DFT results

compound & system & theory & remark & result \\
\hline
a-Al2O3 with a surface OH coverage of 7.2 per nm² & reaction WF6 → WF5* + F* at a full inhibitor layer of bis(dimethylamino)dimethylsilane (bound by SiMe2(NMe2)2 + H* → SiC4H12N* + C2H7N; 1.8 per nm²), 1.11 nm² periodic slab, gas held at 10 Pa & transition-state theory on r2SCAN+rVV10 & not checked against measurements; from a constrained structure, not a true saddle; one patch of a glass that a learned potential made; other bonds change too; the slab has a lower form; the top may be a constrained point on the way into the layer; with estimated vibrations & Arrhenius activation energy of the reaction from the adsorbed state at 400 °C 0.13 eV; log10 of the prefactor of the reaction from the adsorbed state in s⁻¹ at 400 °C 10.6; log10 of the rate constant from the adsorbed state in s⁻¹ at 400 °C 9.6; log10 γ (γ = reaction probability per collision) at 400 °C -4.1 \\
clean (0001) surface of cobalt & dichlorobis(cyclopentadienyl)hafnium adsorbed, lateral cell area: 0.84 nm² & r2SCAN+rVV10 & crowded by its periodic images; the adsorbed molecule has a nearly broken bond & minimum interatomic distance between Hf of the adsorbed molecule and Co of the substrate surface 2.49 angstrom; minimum interatomic distance between C of the adsorbed molecule and Co of the substrate surface 2.08 angstrom; minimum interatomic distance between Cl of the adsorbed molecule and Co of the substrate surface 2.38 angstrom; adsorption-induced elongation of the molecule's longest-stretched Hf-C bond 94 %; q_Bader of the adsorbed molecule -0.73 e \\
bare W(110) & reaction C6H18NSi2* → CH2* + C5H16NSi2* at a full inhibitor layer of hexamethyldisilazane (bound by SiMe3(NHSiMe3) → Si2C6H18N* + ½ H2; 2.0 per nm²), 1.48 nm² cell & RPBE//r2SCAN+rVV10 & r2SCAN+rVV10 missed its lab check on layers' densities and losses; some of the layer's molecules broke further as it was packed; the products may lie far above their lowest places & energy of reaction to the adsorbed products 0.26 eV \\
bare (100) face of TiN & reaction RuO4 → RuO3* + O* at a full inhibitor layer of 1-hexyne (bound by BuCCH → C6H9* + ½ H2; 5.6 per nm²), less one molecule per cell,, lateral cell area: 1.78 nm² & r2SCAN+rVV10 & not checked against measurements; a surface atom is drawn up, over an unknown barrier; its electronic state is in doubt; the inhibitors move aside, over an unknown barrier; the top may be a constrained point on the way into the layer; the top of the way in, as none of the reaction's own was located & saddle-point energy relative to the isolated reactants -0.80 eV; shift of the transition-state energy by the inhibitor, inhibited less uninhibited surface, each at its best site 6.19 eV \\
clean (111) surface of platinum & reaction [C2H3O2]* + Ru(tmm)(CO)3 → [C2H3O2]Ru(tmm)(CO)2* + CO (Ru(tmm)(CO)3 = tricarbonyl(trimethylenemethane)ruthenium) at a full inhibitor layer of acetic acid (bound by AcOH → C2H3O2* + ½ H2; 7.2 per nm²), lateral cell area: 1.67 nm² & rev-vdW-DF2//r2SCAN+rVV10 & not checked against measurements; an unconfirmed saddle & saddle-point energy relative to the isolated reactants 1.76 eV; energy barrier with respect to the adsorbed state 2.04 eV \\
bare cubic TaN(100), distorted & reaction Ru(dmbd)(CO)3 → C9H9O3Ru* + H* (by C-H scission, on the surface's metal atoms; Ru(dmbd)(CO)3 = tricarbonyl(2,3-dimethylbutadiene)ruthenium), 1.54 nm² periodic slab, gas held at 10 Pa & transition-state theory on rev-vdW-DF2//r2SCAN+rVV10 & this method missed its lab check on sticking probabilities; a structure isn't fully relaxed; its electronic state is in doubt; other bonds change too; the ideal slab's distortion is peculiar to this cell; with estimated vibrations & log10(k_rev/s⁻¹) at 250 °C 4.6; log10 γ (γ = reaction probability per collision) at 250 °C 0.0 \\
amorphous MoO3 slab with a surface OH density of 4.1 per nm², modeling the native oxide on molybdenum & reaction O-H* + Ru(EtCp)2 → O-Ru(EtCp)* + EtCpH (Ru(EtCp)2 = bis(ethylcyclopentadienyl)ruthenium) at a full inhibitor layer of pyridine (bound by pyridine → C5H4N* + H*; 2.0 per nm²), 1.46 nm² periodic slab, gas held at 10 Pa & transition-state theory on optB88-vdW//r2SCAN+rVV10 & not checked against measurements; a higher saddle may lie on the way; no saddle was found; one patch of a glass that a learned potential made; the products lie above the transition state; with estimated vibrations & log10 γ (γ = reaction probability per collision) at 250 °C -9.0 \\
amorphous Si3N4 surface with 4.3 NH2 nm⁻² and 4.3 NH nm⁻² & reaction N-H* + MoCp2H2 → N-MoH2(C5H5)* + CpH (MoCp2H2 = bis(cyclopentadienyl)dihydridomolybdenum) at a full inhibitor layer of acetic acid (bound by AcOH + NH2* → C2H3O2* + NH3; 4.3 per nm²), lateral cell area: 1.16 nm² & rev-vdW-DF2//r2SCAN+rVV10 & not checked against measurements; its edge-sharing tetrahedra may be unusually reactive; one patch of a glass that a learned potential made; other bonds change too; the slab has a lower form & reaction energy from the separated reactants to the adsorbed products 1.27 eV; overall energy change of reaction from isolated reactants to isolated products 2.26 eV \\
wurtzite CoO(0001) with 5.7 bridging OH per nm² (a model of cobalt's native oxide), carrying the product of Ru(EtCp)2 → C14H17Ru* + H* (by C-H scission, and then H2O leaves to the gas, taking the surface's OH with it) & reaction Ru(EtCp)(C7H8)* + H2 → RuH(C7H8)* + EtCpH, lateral cell area: 1.40 nm² & HSE06-D3(BJ)//r2SCAN+rVV10 & not checked against measurements; other bonds change too; the precursor's own reaction is doubtful & overall energy change of reaction from isolated reactants to isolated products 2.60 eV; gaseous product desorption energy 1.18 eV \\
a-HfO2 with a surface OH coverage of 6.7 per nm² & reaction HfCl4 → HfCl3* + Cl* at a full inhibitor layer of 1-hexyne (bound by BuCCH + OH* → C6H9* + H2O; 5.0 per nm²), less one molecule per cell,, 1.19 nm² periodic slab, gas held at 10 Pa & transition-state theory on optB88-vdW//r2SCAN+rVV10 & not checked against measurements; from a constrained structure, not a true saddle; one patch of a glass that a learned potential made; the top may be a constrained point on the way into the layer; with estimated vibrations & log10 of the rate constant from the adsorbed state in s⁻¹ at 250 °C 7.0 \\
dimerized Ge(100)-(2×1) surface saturated with one H atom per dimer atom & MoOCl4 adsorbed, lateral cell area: 1.28 nm² & optB88-vdW//r2SCAN+rVV10 & not checked against measurements; an electron probably moves on adsorption & molecular E_ads, negative for exothermic adsorption -1.13 eV \\
clean (10-10) surface of ruthenium & reaction C5H14NSi* → CH2* + C4H12NSi* at a full inhibitor layer of (dimethylamino)trimethylsilane (bound by SiMe3(NMe2) → SiC5H14N* + ½ H2; 2.2 per nm²), lateral cell area: 0.92 nm² & transition-state theory on rev-vdW-DF2//r2SCAN+rVV10 & r2SCAN+rVV10 missed its lab check on layers' densities and losses; its electronic state is in doubt; r2SCAN+rVV10's magnetism here may be an artefact; the products may lie far above their lowest places; with estimated vibrations & log10(k_rev/s⁻¹) at 250 °C 8.0 \\